amorphous indium gallium zinc oxide with an atomic ratio of In:Ga:Zn = 1:1:2, In atom (bonded to 6 O; 3.81 Å from the defect) at an O vacancy (charge +2; the missing O was bonded to 2 In and 2 Zn; nearest metals Zn at 2.3 Å, In at 2.3 Å, In at 2.4 Å, Zn at 2.9 Å and Zn at 3.2 Å); HSE06 on r2SCAN geometries (remark: such values missed their lab check, which had only other elements; a learned potential made the glass; includes a lasting rearrangement of the glass; the sign means little, as η is near 1); C_Q (e²qQ/h) of ¹¹⁵In: 156 MHz
amorphous In-Ga-Zn oxide (In:Ga:Zn = 1:2:1), In atom (bonded to 6 O at 2.11 to 2.27 Å), defect-free, quenched sample 7; LAK on r2SCAN geometries (remark: such values missed their lab check, which had only other elements; a learned potential made the glass); C_Q (e²qQ/h) of ¹¹⁵In: -124 MHz
amorphous indium gallium zinc oxide with an atomic ratio of In:Ga:Zn = 10:1:1, In atom (bonded to 6 O; 3.01 Å from the defect) at interstitial H (charge +1; as a hydroxyl; nearest metals Zn at 2.5 Å, In at 2.8 Å, In at 2.9 Å, In at 3.0 Å and In at 3.0 Å); LAK on r2SCAN geometries (remark: such values missed their lab check, which had only other elements; a learned potential made the glass; the structure isn't a minimum in HSE06; includes a lasting rearrangement of the glass); C_Q (e²qQ/h) of ¹¹⁵In: -166 MHz
a-InGaO (In:Ga = 1:2), In atom (neighbours O at 2.02, 2.07, 2.28, 2.28, 2.32 and 2.56 Å; nearest metal In at 3.07 Å; 3.96 Å from the defect) at an O vacancy (charge +2; the missing O was bonded to 1 In and 3 Ga; nearest metals Ga at 1.8 Å, Ga at 2.3 Å, In at 2.8 Å, Ga at 3.2 Å and Ga at 3.5 Å); r2SCAN (remark: such values missed their lab check, which had only other elements; a learned potential made the glass); C_Q (e²qQ/h) of ¹¹⁵In: -415 MHz; EFG asymmetry parameter η: 0.20
amorphous indium gallium zinc oxide with an atomic ratio of In:Ga:Zn = 1:4:1, In atom (bonded to 6 O; 3.59 Å from the defect) at interstitial H (charge -1; as a hydroxyl; nearest metals Ga at 2.5 Å, Zn at 2.7 Å, In at 2.7 Å, Ga at 3.0 Å and In at 3.0 Å); HSE06 on r2SCAN geometries (remark: such values missed their lab check, which had only other elements; a learned potential made the glass; it may ionize in a larger cell; metals trap two of the electrons, and in HSE06 such forms are almost never as stable as charge +1; includes a lasting rearrangement of the glass); C_Q (e²qQ/h) of ¹¹⁵In: 279 MHz
amorphous In-Zn oxide (In:Zn = 1:1), In atom (bonded to 5 O at 2.05 to 2.27 Å), defect-free, quenched sample 6; LAK on r2SCAN geometries (remark: such values missed their lab check, which had only other elements; a learned potential made the glass); C_Q (e²qQ/h) of ¹¹⁵In: -298 MHz
amorphous indium gallium zinc oxide with an atomic ratio of In:Ga:Zn = 3:2:1, In atom (bonded to 5 O; 3.22 Å from the defect) at interstitial H (charge +1; as a hydroxyl; nearest metals Ga at 2.3 Å, Zn at 2.5 Å, Ga at 2.7 Å, In at 2.7 Å and Ga at 3.0 Å); HSE06 on r2SCAN geometries (remark: such values missed their lab check, which had only other elements; a learned potential made the glass); C_Q (e²qQ/h) of ¹¹⁵In: -165 MHz
amorphous indium gallium zinc oxide with an atomic ratio of In:Ga:Zn = 5:1:6, In atom (bonded to 5 O; 3.45 Å from the defect) at interstitial H (charge -1; as a hydroxyl; nearest metals Zn at 2.5 Å, Zn at 2.6 Å, Ga at 2.7 Å, In at 2.7 Å and In at 2.8 Å); r2SCAN (remark: such values missed their lab check, which had only other elements; a learned potential made the glass; it may ionize in a larger cell; metals trap two of the electrons, and in HSE06 such forms are almost never as stable as charge +1; includes a lasting rearrangement of the glass); C_Q (e²qQ/h) of ¹¹⁵In: 116 MHz; EFG asymmetry parameter η: 0.87
a-InZnO (In:Zn = 1:2), In atom (bonded to 6 O at 2.11 to 2.27 Å) (the higher in coupling of 2 such), defect-free, quenched sample 3; r2SCAN with semicore states (remark: such values missed their lab check, which had only other elements; a learned potential made the glass); C_Q (e²qQ/h) of ¹¹⁵In: 197 MHz
amorphous In-Ga-Zn oxide (In:Ga:Zn = 3:1:1), In atom (bonded to 5 O; to 6 O without the defect; 2.23 Å from the defect) at an O vacancy (charge +2; the missing O was bonded to 3 In and 1 Zn; nearest metals In at 2.2 Å, In at 2.4 Å, Zn at 2.7 Å, In at 2.7 Å and Zn at 2.9 Å); HSE06 on r2SCAN geometries (remark: such values missed their lab check, which had only other elements; a learned potential made the glass); C_Q (e²qQ/h) of ¹¹⁵In: 231 MHz
a-InGaO (In:Ga = 3:1), In atom (bonded to 5 O; 3.29 Å from the defect) at an O vacancy holding one H (charge +1; as H on metal; the missing O was bonded to 4 In; nearest metals In at 1.9 Å, In at 2.3 Å, In at 2.6 Å, In at 2.8 Å and In at 3.3 Å); HSE06 on r2SCAN geometries (remark: such values missed their lab check, which had only other elements; a learned potential made the glass); C_Q (e²qQ/h) of ¹¹⁵In: 149 MHz
a-InZnO (In:Zn = 5:1), In atom (bonded to 5 O; 2.81 Å from the defect) at interstitial H (charge -1; as H on metal; nearest metals In at 1.8 Å, Zn at 1.9 Å, In at 2.8 Å, Zn at 2.9 Å and In at 2.9 Å); LAK on r2SCAN geometries (remark: such values missed their lab check, which had only other elements; a learned potential made the glass; usually not the lowest form at this charge); C_Q (e²qQ/h) of ¹¹⁵In: 102 MHz
amorphous indium gallium zinc oxide with an atomic ratio of In:Ga:Zn = 2:3:1, In atom (bonded to 6 O; 2.85 Å from the defect) at an O vacancy holding two H (charge +2; as one H on metal and a hydroxyl; the missing O was bonded to 1 In and 2 Ga; nearest metals Ga at 1.9 Å, In at 2.1 Å, Ga at 2.5 Å, In at 3.1 Å and Ga at 3.5 Å); HSE06 on r2SCAN geometries (remark: such values missed their lab check, which had only other elements; a learned potential made the glass); C_Q (e²qQ/h) of ¹¹⁵In: -269 MHz
amorphous In-Ga oxide (In:Ga = 1:1), In atom (with a share of the trapped electrons; neighbours O at 2.08, 2.16, 2.18 and 2.40 Å; nearest metal Ga at 2.95 Å; 1.98 Å from the defect) at an O vacancy (charge 0; the missing O was bonded to 2 In and 1 Ga; nearest metals Ga at 1.6 Å, In at 2.0 Å, In at 2.3 Å, In at 3.6 Å and In at 3.7 Å); LAK on r2SCAN geometries (remark: such values missed their lab check, which had only other elements; a learned potential made the glass); C_Q (e²qQ/h) of ¹¹⁵In: -218 MHz; EFG asymmetry parameter η: 0.81
amorphous In-Ga oxide (In:Ga = 2:1), In atom (bonded to 6 O; 3.41 Å from the defect) at an O vacancy holding one H (charge -1; as H on metal; the missing O was bonded to 2 In and 1 Ga; nearest metals Ga at 1.5 Å, In at 2.0 Å, In at 2.6 Å, In at 3.2 Å and Ga at 3.2 Å); r2SCAN (remark: such values missed their lab check, which had only other elements; a learned potential made the glass; it may ionize in a larger cell; metals trap two of the electrons, and in HSE06 such forms are almost never as stable as charge +1; the sign means little, as η is near 1); C_Q (e²qQ/h) of ¹¹⁵In: -187 MHz; EFG asymmetry parameter η: 0.90
amorphous indium gallium zinc oxide with an atomic ratio of In:Ga:Zn = 5:1:3, In atom (bonded to 5 O; 3.42 Å from the defect) at two interstitial H from a split H2 (charge 0; as one H on metal and a hydroxyl; the metals nearest to either H are Zn at 1.7 Å, Zn at 2.0 Å, In at 2.5 Å, In at 2.6 Å and In at 2.6 Å); r2SCAN (remark: such values missed their lab check, which had only other elements; a learned potential made the glass); C_Q (e²qQ/h) of ¹¹⁵In: -334 MHz; EFG asymmetry parameter η: 0.66